compound & space group & system & theory & remark & result \\
\hline
gallium zinc oxide (amorphous, 1 Ga per 1 Zn) & - & Ga atom (neighbours O at 1.86, 1.90 and 1.92 Å; nearest metal Zn at 2.92 Å; 1.91 Å from the defect) with the most spin in its sphere at an O vacancy (charge +1; the missing O was bonded to 1 Ga and 3 Zn; nearest metals Ga at 1.9 Å, Zn at 2.5 Å, Zn at 2.6 Å, Zn at 2.7 Å and Ga at 3.6 Å) & r²SCAN & a learned potential made the glass; this form is never the stable one in HSE06 & s-channel spin population in the atom's projector augmented-wave sphere 0.164 electrons; p contribution to the atom's net spin in its projector augmented-wave (PAW) sphere 0.120 electrons; d spin density integrated over the atom's PAW sphere 0.001 electrons \\
gas-phase dissociative ionization e⁻ + MoCl4(PMe3) → MoCl3(PMe3) + Cl⁺ + 2 e⁻ & - & - & r²SCAN-D4//ωB97X-D3(BJ) & not checked against measurements; a ground state's spin is unsure & thermochemical threshold at 0 K 16.55 eV \\
H-covered Si(001)-2×1 & - & reaction SnCl4(g) + H* → SnCl3* + HCl(g) (exchange with a surface group; the two bonds swap partners) at a surface Si atom, 2.36 nm² cell & transition-state theory on r²SCAN+rVV10 & not checked against measurements; a higher saddle may lie on the way; other bonds change too & log10 of the rate in s⁻¹ per unoccupied site for gas-phase reactant at 1 Torr crossing the barrier at 400 °C -3.4; log10 of the rate in s⁻¹ per unoccupied site for gas-phase reactant at 1 Torr crossing the barrier at 600 °C -2.1; log10 of the rate in s⁻¹ per unoccupied site for gas-phase reactant at 1 Torr crossing the barrier at 800 °C -1.2; log10 of the rate in s⁻¹ per unoccupied site for gas-phase reactant at 1 Torr crossing the barrier at 1000 °C -0.6; log10 of the surface reaction rate constant in s⁻¹, starting from the adsorbed state, at 400 °C 5.4; log10 of the surface reaction rate constant in s⁻¹, starting from the adsorbed state, at 600 °C 7.1 \\
amorphous Ga2O3 & - & Ga atom (bonded to 5 O; 2.39 Å from the defect) at an O vacancy (charge +2; the missing O was bonded to 3 Ga; nearest metals Ga at 2.1 Å, Ga at 2.4 Å, Ga at 3.0 Å, Ga at 3.2 Å and Ga at 3.5 Å) & HSE06 on r²SCAN geometries & such values missed their lab check; a learned potential made the glass; the structure isn't a minimum in HSE06; includes a lasting rearrangement of the glass & NQCC C_Q for Ga-71 21.2 MHz \\
gas-phase dissociation SnMe3(NEt2)⁻ → SnMe3⁻ + NEt2 & - & - & ωB97M-V//ωB97X-D3(BJ) & not checked against measurements; the ion is at best metastable & ΔE_diss(0 K) 0.62 eV \\
pair of neutral Al and Fe atoms in vacuum & - & lowest electronic state found, relative to the separate atoms & scalar-relativistic MP2 & not checked against measurements; far from CCSD(T), as second order isn't enough & interaction energy ΔE_int at 1.4 Å 7.309 eV \\
bare m-HfO₂(-111) with adsorbed CH₂ & - & coverage 0.76 per nm², intact & ωB97M-V//r²SCAN+rVV10 & not checked against measurements; a bond of the surface opens & adsorption energy E_ads (negative = exothermic) -3.25 eV \\
indium zinc oxide (amorphous, 1 In per 2 Zn) & - & O atom (bonded to 1 In and 3 Zn; to 2 In and 3 Zn without the defect; 2.69 Å from the defect) at interstitial H (charge -1; as H on metal; nearest metals Zn at 1.5 Å, In at 2.2 Å, Zn at 2.5 Å, In at 2.6 Å and Zn at 2.8 Å) & r²SCAN & such values missed their lab check; a learned potential made the glass; usually not the lowest form at this charge; includes a lasting rearrangement of the glass & ¹⁷O QCC (C_Q) 3.65 MHz; quadrupolar asymmetry 0.84 \\
trivalent Si center back-bonded to two Si atoms and one O atom near the Si(001)/SiO₂ interface & - & 1.3 Å into the Si from interface 1 & TASK & one site in one model; one charge is only metastable; the same calculation in HSE06 failed its lab check & (+1/0) charge transition level above the Si VBM -0.13 eV \\
SiH₂N(C(CH₃)(NCH(CH₃)₂))(CH(CH₃)₂)* → SiHN(C(CH₃)(NCH(CH₃)₂))(CH(CH₃)₂)* + H* on Si-terminated NiSi₂(111) & - & - & harmonic transition-state theory on r²SCAN+rVV10//rev-vdW-DF2 & the same calculation in rev-vdW-DF2 missed its lab check on barriers & log10(kf/s⁻¹) at 200 °C 6.5; log10(kf/s⁻¹) at 300 °C 7.7; log10(kf/s⁻¹) at 400 °C 8.6; log10 of the reverse reaction rate per site in s⁻¹ at unit coverages and 300 °C 7.2 \\
alpha-quartz SiO₂ & - & As(Si)–N(O) center, charge +1, spin 1/2, about C1 symmetry, nucleus: O with 1 Si at 1.67 Å and 1 As at 1.68 Å, 2.78 Å from the atom with the most spin & PBEsol on HSE06 geometries & - & isotropic hyperfine interaction with the oxygen-17 nucleus -0.14 MHz; A_dip(¹⁷O) (A∥ = A_iso + 2A_dip) -5.23 MHz; oxygen-17 quadrupole coupling constant (QCC) -8.32 MHz; ∫(ρ↑ − ρ↓) dV over the atom's Voronoi cell 0.027 electrons \\
an isolated pair of neutral P and Hg atoms & - & lowest electronic state found, spin-unrestricted & scalar-relativistic r²SCAN & - & number of unpaired electrons (nα − nβ) at r = 1.2 Å 1; number of unpaired electrons (nα − nβ) at r = 1.3 Å 1; number of unpaired electrons (nα − nβ) at r = 1.4 Å 1; number of unpaired electrons (nα − nβ) at r = 1.5 Å 1; number of unpaired electrons (nα − nβ) at r = 1.6 Å 1; number of unpaired electrons (nα − nβ) at r = 1.8 Å 1 \\
B-Nb₂O₅ & - & Ruᵢ & DD-RSH-CAM & a lower state may be missing; a further charge may be stable; this method missed its lab check & lowest charge state that is stable 0.00 e \\
bulk solid phase of ZrF₄ & C2/c & etch reaction ZrF4(s) + Hacac(g) → ZrF3(acac)(g) + HF(g) & ωB97M-V//r²SCAN+rVV10 & only r2SCAN+rVV10 has a lab check's verdict & energy of the overall reaction per atom removed 2.32 eV \\
non-crystalline Si₃N₄ with 4.3 surface NH₂ and 4.3 surface NH per square nanometer & - & reaction RuCpEt(CO)2 → Ru(C5H5)Et(CO)* + CO (RuCpEt(CO)2 = dicarbonyl(cyclopentadienyl)(ethyl)ruthenium) at a full inhibitor layer of acetylacetone (enol) (bound by Hacac + NH2* → C5H7O2* + NH3; 3.4 per nm²), 1.16 nm² cell & optB88-vdW//r²SCAN+rVV10 & not checked against measurements; a structure isn't fully relaxed; from a constrained structure, not a true saddle; its edge-sharing tetrahedra may be unusually reactive; one patch of a glass that a learned potential made; the slab has a lower form & TS energy relative to separated reactants 6.72 eV; activation barrier relative to the adsorbed state 7.55 eV; TS energy on the inhibited surface relative to that on the uninhibited surface, each at its best site 5.55 eV \\
BuNH2 adsorbed on bare β-Mo2N(001) & - & coverage 0.69 per nm², intact & rev-vdW-DF2 & the same calculation in r2SCAN+rVV10 missed its lab check; the surface is metastable, as it has a lower form & adsorption energy E_ads (negative = exothermic) -1.65 eV \\
MgO & Fm-3m & Gd on Mg's site, charge +1 & HSE06 & - & on-site IFC of Gd (isotropic) 23.7 eV/Å² \\
atomic F overlayer on the Si-Ti co-terminated (0001) face of Ti₅Si₃ & - & 1.44 nm² cell & rev-vdW-DF2 & not checked against measurements; the surface itself rearranges; lies above a mixture of thinner and denser layers in rev-vdW-DF2; the program warned about an electronic state & ΔEf per adsorbate at 12.5 nm^-2 vs. F₂(g), mean -4.02 eV \\
dissociation of adsorbed RuO(OH) into RuO₂* and H* on Al-terminated RuAl(100) & - & - & rev-vdW-DF2 & this method missed its lab check & forward barrier Ea,fwd, referenced to the adsorbed reactant 1.00 eV \\
HCOOH(a) → COOH(a) + H(a) on the Mo(110) surface with a preadsorbed oxygen density of 6.2 atoms/nm² & - & 1.12 nm² cell & r²SCAN+rVV10//rev-vdW-DF2 & the same calculation in rev-vdW-DF2 missed its lab check on clean surfaces' barriers; the barrier may be too high, as the path starts above the reactants' lowest state; the layer rearranges into a higher form than its reference, and a lower one may exist; any barrier to entering the layer is left out & transition-state energy relative to the gas-phase reactant -1.05 eV \\
L12 Pt₃Zn & Pm-3m, No. 221 & r2SCAN structure & LAK + Boltzmann transport with a constant relaxation time & the same calculation in r2SCAN missed its lab check on Hall coefficients for a constant mean free path & low-field Hall coefficient R0 at T = 295 K 0.697 ×10⁻¹⁰ m³/C \\
gaseous AuCl(PH3) & - & - & PBE0-D3(BJ) & - & permanent electric dipole moment 7.23 D; HOMO energy level -7.49 eV; calculated E_gap (HOMO-LUMO) 6.47 eV; ZPVE 76.0 kJ/mol; standard molar entropy S°_m(298 K) 315 J/(mol K); strongest IR band position (harmonic) 1019 1/cm \\
gaseous PtS & - & name: platinum monosulfide & B2GP-PLYP-D3(BJ)//ωB97X-D3(BJ) & the singlet is spin-contaminated, so the true gap is probably about twice this & electronic energy difference (singlet minus triplet) 0.24 eV \\
tetragonal HfSiO₄ & I4₁/amd, No. 141 & B(Si)–F(O) center, charge 0, Cs symmetry, atom: the defect's F, with 2 Hf, 1 B and 2 O as neighbours & r²SCAN & - & Einstein frequency along the stiffest axis (all other atoms fixed) 468 1/cm; middle principal Einstein frequency of the atom with the rest of the lattice held fixed 350 1/cm; lowest vibrational wavenumber from the single-atom partial Hessian (all other atoms frozen) 198 1/cm \\
reaction Rh(acac)(CO)2* + H* → Rh(CO)2* + Hacac* on Rh(211) & - & Hacac: acetylacetone (enol), acac: acetylacetonate & harmonic transition-state theory on optB88-vdW//rev-vdW-DF2 & the same calculation in rev-vdW-DF2 missed its lab check on barriers & log10 of the forward rate constant in s⁻¹ at 200 °C, per site at unit coverages 4.5; log10 of the forward rate constant in s⁻¹ at 300 °C, per site at unit coverages 6.0; log10 of the forward rate constant in s⁻¹ at 400 °C, per site at unit coverages 7.1; log10 of the reverse reaction rate per site in s⁻¹ at unit coverages and 300 °C 8.3 \\
monoclinic ZrO2(010) between TiN(001) electrodes & - & model's 2 Zr atoms bonded to five O in the monoclinic ZrO2(010) in a stack & PBEsol on r²SCAN geometries & atoms' shifts narrowly missed their lab check; one small model of the interface; the stack has a lower, rebuilt form; the stack's own moments are left out; the shift's zero is unsure by a few tenths of an eV & average initial-state Zr 3d BE shift vs. the mean BE in m-ZrO₂(010) at 3–5.5 Å from the metal -0.27 eV; lowest initial-state Zr 3d XPS chemical shift, referenced to the average peak position in monoclinic ZrO₂(010) between 3 and 5.5 Å from the metal -0.33 eV; initial-state shift of the zirconium 3d binding energy (highest value, relative to the mean in monoclinic ZrO₂(010) at 3–5.5 Å from the metal) -0.22 eV \\
amorphous In-Zn oxide (In:Zn = 1:3) & - & O atom (neighbours Zn at 1.95 Å (which has 3 O), Zn at 1.98 Å (4 O), Zn at 2.10 Å (3 O), In at 2.22 Å (6 O), Zn at 2.41 Å (4 O); 2.23 Å from the defect) at an O vacancy holding one H (charge -1; as H on metal; the missing O was bonded to 4 Zn; nearest metals Zn at 1.3 Å, Zn at 1.7 Å, Zn at 1.7 Å, Zn at 2.8 Å and In at 3.3 Å) & r²SCAN & such values missed their lab check; a learned potential made the glass; it may ionize in a larger cell; metals trap two of the electrons, and in HSE06 such forms are almost never as stable as charge +1; includes a lasting rearrangement of the glass; the sign means little, as η is near 1 & ¹⁷O QCC (C_Q) -1.96 MHz; quadrupolar asymmetry 0.82 \\
aqueous half-reaction [Sb(OH)4(H2O)2]⁺ + 2 H⁺ + 2 e⁻ ⇌ [Sb(OH)2(H2O)2]⁺ + 2 H2O & - & - & PBE0-D3(BJ)/SMD//B3LYP-D4 with 12 explicit outer waters & the method's mean absolute error on like measurements is 0.19 V & standard reduction potential E° versus the standard hydrogen electrode 0.71 V \\
Bi(Hf) substitutional point defect at the 180° domain wall with (010) wall plane in FE orthorhombic Pca2_1 Hf₀.₅Zr₀.₅O₂ & - & with the tetragonal pattern reversed and the polar layers in register, which is locally Pbca, cations ordered in planes that alternate along c, charge -1, defect at (0, 0, 0) of the non-polar parent's cell, one defect per 53 Å² of wall & PBEsol on r²SCAN+rVV10 geometries & not checked against measurements; uncorrected for its images' field, which can attract the wall & Eb to the domain wall (positive if attractive) 0.067 eV; absolute difference in defect energy between the two domains 0.000 eV \\
indium gallium oxide (amorphous, 3 In per 1 Ga) & - & O atom (bonded to 4 In at 2.16 to 2.27 Å), defect-free, quenched sample 1 & r²SCAN with semicore states & such values missed their lab check; a learned potential made the glass; the sign means little, as η is near 1 & ¹⁷O QCC (C_Q) 1.24 MHz \\
pair of neutral Zn and La atoms in vacuum & - & lowest electronic state found, the interaction energy over the bare nuclei's repulsion & scalar-relativistic r²SCAN & not checked against measurements; r2SCAN's free La atom has a configuration that isn't the lowest in CCSD(T) & screening function at an interatomic distance of 1.6 Å 0.000989; screening function at an interatomic distance of 1.8 Å 0.000522; screening function at an interatomic distance of 2 Å 0.000258; screening function at an interatomic distance of 2.2 Å 0.000101; screening function at an interatomic distance of 2.4 Å 1.13e-05; screening function at an interatomic distance of 2.6 Å -3.74e-05 \\
gas-phase reaction SiH3CH2CHCH2 → CH3CHCH2 + SiH2 & - & - & ωB97M(2)//PBE0-D3(BJ) & not checked against measurements & ΔH_rxn at 298 K 225.1 kJ/mol \\